Calculated properties

Mg₂Rb₂Te₃ [C2/c] | an optimally tuned hybrid (PBE-based, with a spin-orbit correction) | calculated optimally tuned hybrid-functional separation between the lowest direct gap and the fundamental gap: 0.00 eV
FeSi-type OsSi [P213], temperature: 300, grain: 50, mass of: Os, mass: 101.1 | Boltzmann equation in r2SCAN, with Os's mass set to 101.1 | mean phonon thermal conductivity κph for 50 nm grains at 300 K from the Boltzmann transport equation with r2SCAN force constants and an altered mass for one atomic species: 9.64 W/mK
Nb₂Cu₃O₈ [P1̄] | r2SCAN+U | B0: 121 GPa
orthorhombic MgGeN2 [Pna21] | r²SCAN | energy gain upon hole self-trapping: 0.04 eV | hole polaron level above the VBM: 0.59 eV